{"formula": "Ru(CO)5/O3 thermal ALD process for Ru on Ru(0001)", "case": "doses: 10 Pa for 2 s then 100 Pa for 10 s, with 5 s purges", "xc": "a mean-field microkinetic model on r2SCAN+rVV10//rev-vdW-DF2 (worse than guessing on published processes)", "remark": "this model missed its lab check; the model has no sink for the precursor's carbon, so any that stays limits growth; unlimited, CVD-like growth from an endless supply of gas, with solid C favoured", "net Ru GPC at 300 °C [atoms/nm²]": 31000, "net Ru GPC at 400 °C [atoms/nm²]": 130000}